Simulation summary

| formula | symmetry | system | method | remark | result |
|---|---|---|---|---|---|
| orthorhombic Ni4B3 | - | +1.6% biaxial strain in the (010) plane, other dimensions held | PBEsol | - | electronic density of states near the Fermi level (within about 0.4 eV) 0.343 states/eV per atom; energy relative to the unstrained structure 7.496 meV per atom; mean in-plane stress σ∥ (positive = tensile) 8.970 GPa |
| CsMnAs2Te7 | C2 | - | vdW-DF-C09 | - | electronic density of states near the Fermi level (within about 0.4 eV) 0.424 states/eV per atom; degree of spin polarisation around EF -2.12 %; largest single-site spin moment (m_max) 3.055 μ_B |
| In3AlB2N6 | Cm | - | rev-vdW-DF2 | - | electronic density of states near the Fermi level (within about 0.4 eV) 0.041 states/eV per atom |
| HfVTi2O8 | Cmm2 | +1% biaxial strain in the (100) plane, other dimensions held | optB86b-vdW | doubtful: the average over energy may be far from the value at the Fermi level itself, and can even change the other way | electronic density of states near the Fermi level (within about 0.4 eV) 0.279 states/eV per atom |
| Nb3MoO8 | Cmmm | -2% biaxial strain in the (100) plane | PBEsol | - | electronic density of states near the Fermi level (within about 0.4 eV) 0.448 states/eV per atom; degree of spin polarisation around EF 0.82 %; largest single-site spin moment (m_max) 0.597 μ_B |
| Ge2Au2Te5 | P-3m1 | P-3m1 order with 29% unlike pairs | vdW-DF-cx | - | electronic density of states near the Fermi level (within about 0.4 eV) 0.468 states/eV per atom |
| WMo3Ru12 | Pmm2 | -2% uniaxial strain along [001] | PBEsol | - | electronic density of states near the Fermi level (within about 0.4 eV) 0.940 states/eV per atom; applied uniaxial stress (σ > 0 for tension) -9.266 GPa |
| Co3S4 | Fd-3m | +1.6% uniaxial strain along [001], other dimensions held | RPBE | - | electronic density of states near the Fermi level (within about 0.4 eV) 0.756 states/eV per atom; energy relative to the unstrained structure 2.161 meV per atom; applied uniaxial stress (σ > 0 for tension) 2.848 GPa |